Calculated properties

NiCl2 (10-14) surface, reaction Ni* + Cl* + CH3SH(g) → Ni(SCH3)* + HCl(g) at a top Ni atom (originally bonded to 5 Cl), 1.44 nm² slab cell by r2SCAN+rVV10 (remark: not checked against measurements) -> ΔE of ligand uptake 0.02 eV
(Ca, Zr)-codoped AlN in the rocksalt structure (12.5% and 12.5% of cation sites, respectively), relaxed lattice parameters and positions (zero stress), one Al36Ca6Zr6N48 SQS, no configurational averaging by r2SCAN+rVV10 (remark: this method missed its lab check) -> ΔE vs. wurtzite (B4) 253.2 meV per formula unit
the reaction CH2N* → HCN* + H* on Ru(0001) by rev-vdW-DF2 (remark: this method missed its lab check) -> ETS − EIS, with the adsorbed reactant as initial state 0.99 eV
HfO2 in the polar orthorhombic Pca2_1 structure with Al replacing 6.25% and Sc replacing 6.25% of the cations, charge-balanced by vacancies on 3.12% of the O sites, σ = 0, Hf28Al2Sc2O62 SQS (one configuration), monodomain, direction 1 = longest axis, direction 3 = +P defined from the fluorite structure by GGA-PBEsol (remark: not checked against measurements; functionals disagree widely) -> d33,f of a substrate-clamped film along the c axis 3.44 pm/V
MoOCl4 adsorbed on 4H-SiC(0001), with one OH on each top Si atom, coverage 1.02 per nm², intact by rev-vdW-DF2//r2SCAN+rVV10 (remark: not checked against measurements; the gap nearly closes, so it's sensitive to the cell and method; an idealized termination) -> E_ads (negative for stable adsorption) -0.48 eV
hydroxyl-terminated α-Al2O3(0001) at a bridging OH coverage of 15.3 nm⁻², Al atom (in C2H6AlO; bonded to O and C, and to 2 O of the surface) of the adsorbed product of the step O-AlEt2* + H2O → O-AlEt(OH)* + C2H6 (earlier: AlEt3 monomer binds at O-H and loses Et as C2H6), adsorbate coverage of 0.73 per nm² by r2SCAN ΔSCF on r2SCAN+rVV10 geometries (remark: its lab check passed, but had no case like this; its calibration, in a metal, may not carry over; the product may have lower forms) -> Al 2p3/2 binding energy (referenced to the vacuum level of the adsorbate-free surface, calibrated to one measured line) 77.53 eV
diamond cubic Si (Fd-3m), Zr on Si's site, neutral, Zr relaxed off the site by PBEsol (partly with r2SCAN force constants) + T-matrix and Boltzmann transport (remark: the same calculation in r2SCAN missed its lab check; from a small supercell, whose images affect the defect strongly) -> defect concentration for a 10% reduction in lattice thermal conductivity at room temperature 2.5e+18 per cm³, defect concentration for a 50% reduction in lattice thermal conductivity at room temperature 5.2e+19 per cm³
reaction Ni(PF3)4(g) + 2 SiH4(g) → NiSi2(s) + 4 PF3(g) + 4 H2(g) by RPBE//rev-vdW-DF2 (remark: this method missed its lab check, putting depositions too far uphill) -> reaction energy from total electronic energies 0.50 eV, reaction Gibbs energy at 200 °C with all gaseous species at partial pressures of 1 bar -3.05 eV, reaction Gibbs energy at 300 °C with all gaseous species at partial pressures of 1 bar -3.71 eV, reaction Gibbs energy at 400 °C with all gaseous species at partial pressures of 1 bar -4.37 eV
gaseous LiI, name: lithium iodide by ωB97M-V//ωB97X-D3(BJ) -> I 5p AO contribution to the ionized MO (vertical ionization) 99 %, rms radius of the hole orbital for vertical ionization 1.5 Å
gas-phase dissociative electron attachment e⁻ + BMe2(NH2) → BMe(NH2)⁻ + CH3 by CCSD(T)//ωB97X-D3(BJ) (remark: not checked against measurements) -> 0 K thermochemical threshold energy 4.30 eV
α-cristobalite SiO2(101) surface with 4.9 single silanol groups per nm², band of the umbrella of CH3 bonded to N (4 modes per cell) at the reacting site after the step O-H* + SiMe2(NMe2)2 → O-SiMe(NMe2)2* + CH4, 1.6 nm² per periodic cell by r2SCAN+rVV10 (remark: not checked against measurements; the product may have lower forms) -> IIR per cell (E ⊥ surface) 2.5 km/mol
CFCFO⁺ formation from gas-phase (COF)2 (e⁻ + (COF)2 → CFCFO⁺ + O + 2e⁻), parent molecule: oxalyl fluoride by r2SCAN-D4//ωB97X-D3(BJ) -> 0 K thermochemical threshold energy 17.86 eV
reaction cyclo[C(CH2CH3)CH2CHCHCHCH]* → PhEt* + H* on Mo(111), PhEt: ethylbenzene by r2SCAN+rVV10//rev-vdW-DF2 (remark: not checked against measurements) -> ΔE_rxn (species adsorbed separately) -0.67 eV
clean W(110), reaction Hf(MeCp)2Me(OMe) → C14H19HfO* + H* (by C-H scission; Hf(MeCp)2Me(OMe) = methoxo(methyl)bis(methylcyclopentadienyl)hafnium) at a full inhibitor layer of butanal (bound by butanal → C4H7O* + ½ H2; 4.0 per nm²), less one molecule per cell,, in-plane cell area 1.48 nm², pressure of the gas 10 Pa by transition-state theory on rev-vdW-DF2//r2SCAN+rVV10 (remark: not checked against measurements; assumes that the H is carried off; with estimated vibrations) -> log10 of the site-normalised net rate (s⁻¹) at 150 °C, parallel reactions not considered -5.8, log10 of the site-normalised net rate (s⁻¹) at 250 °C, parallel reactions not considered -5.5, log10 of the site-normalised net rate (s⁻¹) at 350 °C, parallel reactions not considered -5.3
regular hafnium-oxygen bond near the interface of amorphous HfO2 on amorphous SiO2, 2.1 Å into the amorphous HfO2 from interface 1, total charge 0, reaction: among the atoms of Hf-O + NH3, a step that breaks Hf-O, Hf-O, Hf-O, Hf-O, Hf-O, Hf-O, Hf-O and N-H and forms Hf-O, Hf-N, Hf-O and O-H by HSE (remark: one path at one site in one model; a more direct path may be much lower; an end point may not be fully relaxed; more than one step, with one saddle converged; not checked against measurements) -> transition-state energy relative to the isolated neutral site and gas-phase NH3 2.46 eV
Mn–I bond cleavage on electron attachment to gas-phase MnI giving I⁻ and neutral Mn by ωB97M-V//ωB97X-D3(BJ) (remark: not checked against measurements) -> 0 K thermochemical threshold energy -0.96 eV
TiN(100) (clean surface), reaction [C4H9O3P]H* + Mo(NtBu)2(NMe2)2 → [C4H9O3P]Mo(NtBu)2(NMe2)* + HNMe2 (Mo(NtBu)2(NMe2)2 = bis(tert-butylimido)bis(dimethylamido)molybdenum) at a full inhibitor layer of butylphosphonic acid (bound by BuPO3H2 → PC4H10O3* + ½ H2; 5.6 per nm²), in-plane cell area 1.78 nm², pressure of the gas 10 Pa by transition-state theory on rev-vdW-DF2//r2SCAN+rVV10 (remark: not checked against measurements; from a constrained structure, not a true saddle; its electronic state is in doubt; with estimated vibrations) -> log10 of the rate constant from the adsorbed state in s⁻¹ at 250 °C -82.5
isolated system of one neutral sulfur atom and one neutral zirconium atom, most stable electronic state found within the spin-unrestricted approach by scalar-relativistic r2SCAN -> twice the total spin projection (2S_z) at 1.3 Å 4, twice the total spin projection (2S_z) at 1.4 Å 2, twice the total spin projection (2S_z) at 1.5 Å 2, twice the total spin projection (2S_z) at 1.6 Å 2, twice the total spin projection (2S_z) at 1.8 Å 2, twice the total spin projection (2S_z) at 2 Å 2
the gas-phase reaction Fe(acac)3 + NH3 → Fe(NH2)(acac)2 + Hacac, acac: acetylacetonato by transition-state theory on r2SCAN-D4//PBE0-D3(BJ) (remark: not checked against measurements; the saddle lies below the separated products; a ground state's spin is unsure; a lower saddle may have been missed; the barrier from the reactants' complex may be much higher) -> decadic logarithm of the rate per molecule (s⁻¹) at T = 200 °C with 100 Pa of the co-reactant -5.6, decadic logarithm of the rate per molecule (s⁻¹) at T = 300 °C with 100 Pa of the co-reactant -4.2, decadic logarithm of the rate per molecule (s⁻¹) at T = 400 °C with 100 Pa of the co-reactant -3.2
hydrogenated amorphous silicon carbonitride (a-SiCN:H, 21 at.% H, Si46N32C26H28 cell), one HF molecule, at the limiting aperture of a single model cell, centered 1.75 Å from the closest atom of the undeformed glass, with a nearest contact of 1.82 Å from diffusant F to network H by r2SCAN on r2SCAN+rVV10 geometries (remark: not checked against measurements; the glass is a bond-switching model; for the intact gas, which may also react with the glass; the gas reacts beyond the saddle; one of the path's saddles is unconfirmed, so the barrier may be too low) -> activation energy for permeation, from the gas phase to the top of the easiest path through the glass 0.50 eV, diffusion activation energy ED (maximum along the most favourable pathway through the glass, measured from the most stable site) 1.12 eV
the reaction Ta((CH3)3CN)(N(CH3)2)(NH)* → Ta((CH3)3CN)(N(CH3)2)N* + H* on N-terminated ε-TaN(10-11) by rev-vdW-DF2 -> breaking N-H bond distance at the TS 1.32 Å, transition-state imaginary-mode wavenumber with immobile slab atoms, sign dropped 1302 cm⁻¹, net Bader charge of the adsorbate at the transition state -0.62 e, E_ZPE(TS) − E_ZPE(IS) -0.14 eV
fluorinated (001)-oriented m-HfO2 slab with 7.6 bridge-bonded F atoms per nm², O atom (bonded to H and C, and to Hf of the surface; donating an H bond to O) of intact adsorbed MeOH, adsorbate coverage of 0.95 per nm² by r2SCAN on r2SCAN+rVV10 geometries (remark: one of several forms of this termination; the surface is metastable, as it has a lower form) -> initial-state Bader charge of O (no core hole) -1.25 e, Bader charge on core-ionised O, counting the hole's positive charge -0.78 e, adsorbate's uptake of Bader electrons in response to core ionisation (overstates the charge transfer) 0.18
gas-phase reaction SiCl(CH3)3 → SiCl(CH3)2 + CH3 by a collision-limit estimate on CCSD(T)//PBE0-D3(BJ) with Lindemann falloff (remark: not checked against measurements) -> upper bound on the rate constant as log10(k/s⁻¹), 300 °C, 100 Pa N2 -16.2
gas-phase dissociative electron attachment e⁻ + SiH2(SMe2) → SiH2⁻ + Me2S by r2SCAN-D4//ωB97X-D3(BJ) (remark: not checked against measurements) -> 0 K thermochemical threshold energy -0.03 eV
the gas-phase dissociative ionization e⁻ + AlMe(SH) → Al(SH) + CH3⁺ + 2 e⁻ by CCSD(T)//ωB97X-D3(BJ) (remark: not checked against measurements) -> 0 K thermochemical threshold energy 11.47 eV
gaseous Ga(tBu)2, name: bis(tert-butyl)gallium by ωB97X-D3(BJ) -> central atom–ligand distance d(Ga–C) 2.046 Å, carbon–gallium–carbon angle 121 °
interstitial C at the metastable form of the coincidence interface of IrAl(110) with O-terminated α-quartz SiO2(0001), one solute atom per 1.27 nm², matched at 10:6 surface cells, rotated by 0°, SiO2 strained by 1.4% and -0.6% by RPBE (remark: the same calculation in r2SCAN missed its lab check; an idealized interface, with no sites tried inside the SiO2; the partner has distorted; the clean interface may be only metastable; the conductor would break within itself first; the fracture surfaces are metastable; the bare oxygen-rich face may have a lower form) -> change in Griffith work of interfacial separation per solute atom (Rice-Wang, negative if embrittling), solute on the IrAl fracture surface -0.09 eV
gaseous Ru(OAc)2 by r2SCAN-D4//PBE0-D3(BJ) -> ΔE(BS singlet − triplet) 33.4 kJ mol⁻¹
bare wz-ZnO(10-10), reaction Zn* + 2 HCl(g) + PEt3(g) → Zn vacancy holding 2 H + ZnCl2(PEt3)(g) at a top Zn atom (originally bonded to 3 O), 1.34 nm² slab cell by RPBE//r2SCAN+rVV10 (remark: not checked against measurements) -> net reaction energy per atom removed -2.40 eV
rhodium monosilicide (P213), Si interstitial by r2SCAN + defect scattering theory (remark: not checked against measurements; only the initial slope, as a whole at.% may add far less; may not be converged with the cell's size; a host atom left its site as it relaxed) -> residual resistivity per atomic percent in the dilute limit 668 μΩ cm per at.%
the aqueous half-reaction [SbOF2(OH)3]²⁻ + 2 H⁺ + 2 e⁻ ⇌ [SbF2(OH)3]²⁻ + H2O by ωB97M-V/C-PCM//B3LYP-D4 with no outer waters (remark: the same calculation in ωB97M-V/SMD missed its lab check) -> standard electrode potential vs SHE 0.49 V
In2LiRh (Fm-3m), grain-boundary-free, perfectly rough surfaces (p = 0), orientationally averaged by r2SCAN + a Boltzmann size-effect model (remark: not checked against measurements; its bulk resistivity comes from a calculation that missed its lab check) -> ρ_film (5 nm, 295 K) 17.4 μΩ-cm, ρ_film (10 nm, 295 K) 13.1 μΩ-cm, ρ_film (20 nm, 295 K) 10.8 μΩ-cm, ρ_film (50 nm, 295 K) 9.37 μΩ-cm